Calculated properties

| Formula | Space group | System | Theory | Remark | Result |
|---|---|---|---|---|---|
| hexagonal TiZn3 | P63/mmc, No. 194 | (0001) slab, thickness t = 4.3 Å | N12-SX | doubtful: it includes the strain energy of another functional's geometry | surface formation energy 1.52 J m⁻² |
| tetragonal BaAl2Ge2 | I4/mmm, No. 139 | (1 0 0) slab, thickness t = 4.3 Å | DFT (PBEsol) | doubtful | DOS within ~0.2 eV of E_F 0.741 states/eV per atom |
| orthorhombic CrAl | Imma, No. 74 | neutral Al-on-Cr antisite, supercell of 36 atoms | DFT (r2SCAN) | doubtful | greatest distance moved by any host atom 0.149 Å |
| ZrAuIn | P63mc | (11-20) surface, 9.1 Å film | HISS | - | computed band gap 0.00 eV |
| zircon-type ScVO4 | I41/amd | La substituting for V, 25% La | mTASK | - | total spin magnetic moment of the cell 2 μB; largest local magnetic moment (spin contribution) 0.792 μB |
| cuprite (red copper oxide) | - | Pt on the Cu site, on 1 of 16 sublattice sites | PET-OMat-S (machine-learned potential) | - | substitution energy 0.72 eV |
| tetragonal NiAgCu2 | I4/mmm, No. 139 | neutral Cu-on-Ag antisite, 32-site supercell, all Δμ = 0 relative to the elemental phases | DFT (PBEsol) | - | formation energy -0.32 eV |
| monoclinic Pd2SiGeSe6 | Cm, No. 8 | - | r2SCANh | - | median optical transition energy 4.747 eV |
| orthorhombic Au4Si | C2221, No. 20 | - | hybrid DFT (HSE06) | doubtful: it includes the strain energy of another functional's geometry | formation energy -0.01 eV/atom |
| tetragonal SrAgIn2Sn | I4mm, No. 107 | neutral Sn-on-In antisite, 25-site supercell, all Δμ = 0 relative to the elemental phases | PET-OMat-S (machine-learned potential) | - | formation energy 0.10 eV |
| YAlO3 | Pnma | Ti substituting for Al, 1 in 8 | DFT (PBEsol) | - | substitution energy 1.07 eV |
| KBPO4F | Cc | neutral P vacancy, 48-atom cell | r2SCAN+D4 | - | computed widest band gap in the vicinity of the Fermi level 3.882 eV; computed HOMO-LUMO gap 0.760 eV |
| orthorhombic Sr3Pd4Sb4 | Immm, No. 71 | neutral missing Sr atom (12-fold site), 33-site supercell, all Δμ = 0 relative to the elemental phases | hybrid DFT (HSE06) | doubtful: it includes the strain energy of another functional's geometry | formation energy 3.91 eV |
| monoclinic Ag5Cu3 | C2/m, No. 12 | (1 0 0) slab, thickness t = 13.5 Å | DFT (PBEsol) | - | work function Φ 4.42 eV |
| orthorhombic Ba4GaO | Pmn21, No. 31 | - | DFT (r2SCAN) | - | formation energy -1.04 eV/atom |
| monoclinic tungstyl chloride | Cc, No. 9 | freestanding sheet, 1-layer slab | DFT (r2SCAN) | doubtful: it includes the strain energy of another functional's geometry | formation energy -1.78 eV/atom |
| orthorhombic Ba5SbP2 | Fmmm, No. 69 | neutral missing P atom, supercell of 32 atoms | vdW-DF-cx | - | DOS within ~0.4 eV of E_F 0.641 states/eV per atom |
| monoclinic gadolinium orthosilicate | P21/c, No. 14 | - | PBEsol+SOC | doubtful | largest local magnetic moment (spin contribution) 6.750 μB; magnitude of the largest atomic orbital magnetic moment 0.016 μB |
| monoclinic InGaSe3 | C2/m, No. 12 | freestanding sheet, 1-layer slab | rVV10 | - | ionization potential 6.16 eV |
| monoclinic ordered Zr0.5Ti0.5N | C2/m, No. 12 | (0 1 0) slab, thickness t = 6.2 Å | DFT (PBEsol) | - | surface formation energy 2.87 J m⁻² |
| K2Na2HgAs2 | R-3m | (11-20) surface, 13.3 Å film | WC | - | ionization potential 3.16 eV |
| monoclinic YHOSe | P21/m, No. 11 | (1 0 0) slab, thickness t = 5.1 Å | DFT (PBEsol) | - | ionization potential 5.37 eV |
| HfVN2 | P4/mmm | - | DFT-LDA | - | DOS within ~0.4 eV of E_F 0.795 states/eV per atom |
| cubic IrPdCuGa | F-43m, No. 216 | - | DFT (PBEsol) | - | DOS within ~0.2 eV of E_F 0.356 states/eV per atom; Fermi-surface average of v_F 5.598 10⁵ m/s; modulus of rigidity (Hill average) 72.03 GPa; Young's modulus (Voigt–Reuss–Hill average) 194.9 GPa; c11 268.3 GPa; c12 196.4 GPa |
| tetragonal Y2RuCo | P4/mmm, No. 123 | Ni on the Co site, on 1 of 8 sublattice sites | MACE-MPA-0 (machine-learned potential) | - | substitution energy -0.65 eV |
| monoclinic Al2Ga4SeS5 | Cm, No. 8 | - | r2SCAN+D3(BJ) | - | formation energy -0.86 eV/atom |
| cubic MnFe11Ir4 | Pm-3m, No. 221 | - | MACE-MPA-0 (machine-learned potential) | - | bulk modulus B_0 171 GPa |
| A15 Nb3Pt | Pm-3n | - | GAM | doubtful: it includes the strain energy of another functional's geometry | formation energy -0.29 eV/atom |
| trigonal MnIr3Al2 | P-3m1, No. 164 | (10-10) slab, thickness t = 11.0 Å | DFT (r2SCAN) | - | computed band gap 0.00 eV |
| orthorhombic BiAlO3 | Pcca, No. 54 | (0 0 1) slab, thickness t = 9.8 Å | hybrid DFT (HSE06) | - | computed min. direct gap 3.166 eV |
| Cs2PdSb2 | C2/c | - | DFT (r2SCAN) | - | unit-cell edge length a 7.675 Å; lattice constant b 15.25 Å; cell parameter along the c axis 6.846 Å |
| orthorhombic Al2SiO5 | Pnnm, No. 58 | Cd on the Al site (5-fold site), on 1 of 8 sublattice sites | mBEEF | doubtful: it includes the strain energy of another functional's geometry | substitution energy 8.36 eV |